Simulation summary

Calculations on the L10 FeNi (110) surface (space group P4/mmm) (8.7 Å film) with GGA-PBEsol yield a surface energy of 2.76 J/m².

With LDA, we obtain for the (110) surface of KHg2 (space group Imma) (4.3 Å film) (remark: doubtful: it includes the strain energy of another functional's geometry) a surface energy of 0.44 J/m².

With GGA-PBEsol, we obtain for cubic CuPd$_{3}$ (space group Pm-3m) a volume of 13.9 Å³ per atom.

With PBEsol+D3(BJ), we obtain for an ultrathin sheet of ordered AsSbSe$_{0.5}$S$_{2.5}$ (remark: doubtful) an ionization potential of 4.96 eV.

Experimentally, the (110) surface of W (Im-3m) has a work function of 5.3 eV (bcc, single crystal, (110) face, thermionic emission). Calculations on the bcc wolfram (110) surface (11.2 Å film) with GGA-PBE yield a work function of 4.79 eV.

Calculations on the orthorhombic CdHgZnTe$_{3}$ (010) surface (space group Imm2) (9.2 Å film) with HSE06@PBE yield a calculated smallest direct gap of 1.719 eV.

With GGA-PBEsol, we obtain for the trigonal InGaNSb (11-20) surface (space group P3m1) (3.9 Å film) a surface energy of 0.24 J/m².

Calculations on the (010) surface of LaYO3 (space group P21/m) (7.5 Å film) with WC yield an electron affinity of 0.65 eV.

With r2SCAN+rVV10, we obtain for a neutral aluminum antisite on the vanadium site (site 1 of 3) in trigonal TiV$_{3}$Al$_{2}$C$_{2}$ (space group P3m1) (32-atom cell) a density of states within about 0.4 eV of the Fermi level of 0.465 states/eV per atom.

Calculations on the rhombohedral PdNi (10-10) surface (space group R-3m) (5.3 Å film) with LDA yield a density of states within about 0.2 eV of the Fermi level of 1.705 states/eV per atom, a spin polarisation near the Fermi level of -71.44 % and a largest spin moment on one atom of 0.911 μB.

Calculations on the (11-20) surface of CdZnSe2 (space group P3m1) (6.2 Å film) with HSE06@PBE yield an ionization potential of 6.46 eV.

Calculations on the 2H-elemental silver (0001) surface (14.4 Å film) with LDA+SOC yield a density of states within about 0.2 eV of the Fermi level of 0.308 states/eV per atom.

With GGA-PBEsol, we obtain for F substituting for O (site 1 of 2) in NaO (space group P31m) (1 in 18) a net spin moment of the cell of 0.951 μB and a largest spin moment on one atom of 0.209 μB.

With GGA-PBEsol, we obtain for rhombohedral YScAl$_{2}$N$_{4}$ (space group R-3m) a volume of 10.5 Å³ per atom.

With PET-OMat-S (machine-learned potential), we obtain for monoclinic ordered In$_{0.3}$Ga$_{0.5}$Al$_{0.2}$As (space group Pm) a bulk modulus of 56 GPa.

With LDA, we obtain for a (001)-oriented film of NaHg (about 8 Å thick, with Pb for the outermost Hg) a calculated band gap of 0.00 eV.

With GGA-PBEsol, we obtain for rhombohedral ordered ZnSn$_{0.25}$Ge$_{0.25}$Si$_{0.5}$O$_{3}$ (space group R3) a volume of 9.9 Å³ per atom.

Calculations on the neutral indium vacancy (site 1 of 2) in bixbyite indium sesquioxide (space group Ia-3) (40-atom cell) with GGA-PBEsol yield a mean outward shift of the defect site's first shell of neighbours of 0.199 Å and a largest shift of a host atom of 0.211 Å.

Measurements on bulk CdO (rocksalt, Fm-3m) find a smallest direct gap of 2.3 eV (optical band gap). With r2SCAN+D4, we obtain for the (110) surface of CdO (space group F-43m) (5.5 Å film) a calculated smallest direct gap of 1.065 eV.

With PET-OMat-S (machine-learned potential), we obtain for the hexagonal CoAg (11-20) surface (space group P-6m2) (5.3 Å film) a surface energy of 1.00 J/m².

Calculations on Pd3Pt5 (space group I4/mmm) with EAM (force field) yield a volume of 14.8 Å³ per atom.

With r²SCAN, we obtain for monoclinic ordered Cs$_{2}$Hf$_{0.5}$Zr$_{0.5}$I$_{4}$Br$_{2}$ (space group C2/m) (remark: doubtful) a hole mass (harmonic mean over directions) of 0.782 m_e.

With PET-OMAD-S (machine-learned potential), we obtain for InGa2AlP4 (space group Pm) an energy of formation of -0.37 eV per atom.

Calculations on Si3Ge (space group Imm2) with SevenNet-0 (machine-learned potential) yield an energy of formation of 0.00 eV per atom.